beta-Ga2O3 [C2/m, no. 12], nitrogen–tin defect pair (N_O–Sn_Ga), ground-state configuration in each charge state by r2SCAN (remark: the pair may not be bound; not checked against measurements) => lowest principal value of the force dipole tensor at defect charge q = +2, Fermi level at the top of the valence band (positive when it dilates the crystal) -0.3 eV, elastic dipole tensor, middle principal component, q = +2, EF at VBM, positive if the defect expands the lattice 14.1 eV, elastic dipole tensor, max. principal value (q = +2, EF at VBM, > 0 for expansion) 16.4 eV
α-quartz SiO2, carbon–zirconium defect pair (C_Si–Zr_Si), ground-state configuration in each charge state by DD-r²SCAN (remark: the supercell may bias an open shell's anisotropy; not checked against measurements) => lowest principal value of the force dipole tensor at defect charge q = +1, Fermi level at the top of the valence band (positive when it dilates the crystal) -0.1 eV, elastic dipole tensor, middle principal component, q = +1, EF at VBM, positive if the defect expands the lattice 3.5 eV, elastic dipole tensor, max. principal value (q = +1, EF at VBM, > 0 for expansion) 6.7 eV
MgO [Fm-3m], interstitial Au, in the lowest form on its migration path by r2SCAN (remark: a rival form or path lies close; not checked against measurements) => lowest principal value of the force dipole tensor at defect charge q = -1, Fermi level at the top of the valence band (positive when it dilates the crystal) 35.0 eV, elastic dipole tensor, middle principal component, q = -1, EF at VBM, positive if the defect expands the lattice 51.2 eV, elastic dipole tensor, max. principal value (q = -1, EF at VBM, > 0 for expansion) 55.6 eV
cubic GaSb, silicon–tellurium defect pair (Si_Sb–Te_Sb), ground-state configuration in each charge state by DD-r²SCAN (remark: not checked against measurements) => lowest eigenvalue of the elastic dipole tensor in charge state 0 (positive for lattice expansion) -4.0 eV, median of the three elastic dipole tensor eigenvalues for the defect with charge 0 (positive when the crystal tends to expand) -4.0 eV, elastic dipole tensor, max. principal value (q = 0, > 0 for expansion) -3.7 eV